Computed values

Formula; Space group; Theory; Result
Ca3PtSn3Bi2; No. 189; r2SCAN+rVV10; "5d-projected electron count per Pt site in the occupied bands 9.1; DOS-weighted average of E − E_F over occupied Pt 5d states -3.67 eV; 5s-projected electron count per Sn site in the occupied bands 1.6; DOS-weighted average of E − E_F over occupied Sn 5s states -7.16 eV; 5p-projected electron count per Sn site in the occupied bands 2.9; DOS-weighted average of E − E_F over occupied Sn 5p states -3.11 eV"
TaNbGaC; No. 187; r²SCAN; "5d-projected electron count per Ta site in the occupied bands 3.9; DOS-weighted average of E − E_F over occupied Ta 5d states -3.63 eV; 4d-projected electron count per Nb site in the occupied bands 4.1; DOS-weighted average of E − E_F over occupied Nb 4d states -3.35 eV; 4s-projected electron count per Ga site in the occupied bands 1.1; DOS-weighted average of E − E_F over occupied Ga 4s states -6.71 eV"
PbRhPuO6; No. 163; r2SCAN+U; "6d-projected electron count per Pu site in the occupied bands 1.6; centre of gravity of the occupied Pu 6d states with respect to the top of the valence band -4.64 eV; 5f-projected electron count per Pu site in the occupied bands 4.7; centre of gravity of the occupied Pu 5f states with respect to the top of the valence band -2.60 eV; 2p-projected electron count per O site in the occupied bands 4.6; centre of gravity of the occupied O 2p states with respect to the top of the valence band -3.54 eV"
C26H18I2N2Pd; No. 2; r2SCAN+rVV10; "2p-projected electron count per N site in the occupied bands 3.6; centre of gravity of the occupied N 2p states with respect to the top of the valence band -5.45 eV; 1s-projected electron count per H site in the occupied bands 0.7; centre of gravity of the occupied H 1s states with respect to the top of the valence band -6.06 eV; 4d-projected electron count per Pd site in the occupied bands 9.0; centre of gravity of the occupied Pd 4d states with respect to the top of the valence band -1.74 eV"
HfNbGe2Sb2; No. 99; r²SCAN; "5d-projected electron count per Hf site in the occupied bands 3.3; DOS-weighted average of E − E_F over occupied Hf 5d states -2.55 eV; 4d-projected electron count per Nb site in the occupied bands 4.5; DOS-weighted average of E − E_F over occupied Nb 4d states -2.50 eV; 4s-projected electron count per Ge site in the occupied bands 1.3; DOS-weighted average of E − E_F over occupied Ge 4s states -8.91 eV"
La5Pd5Pt2; No. 12; r²SCAN; "5d-projected electron count per Pt site in the occupied bands 9.0; DOS-weighted average of E − E_F over occupied Pt 5d states -3.34 eV"
Ti2IrAu2; No. 65; r²SCAN; "3d-projected electron count per Ti site in the occupied bands 2.9; DOS-weighted average of E − E_F over occupied Ti 3d states -2.26 eV; 5d-projected electron count per Ir site in the occupied bands 7.9; DOS-weighted average of E − E_F over occupied Ir 5d states -3.53 eV; 5d-projected electron count per Au site in the occupied bands 9.7; DOS-weighted average of E − E_F over occupied Au 5d states -4.87 eV"
Cu2Al; No. 63; r²SCAN; "3d-projected electron count per Cu site in the occupied bands 9.7; DOS-weighted average of E − E_F over occupied Cu 3d states -3.69 eV; 3p-projected electron count per Al site in the occupied bands 2.7; DOS-weighted average of E − E_F over occupied Al 3p states -4.25 eV"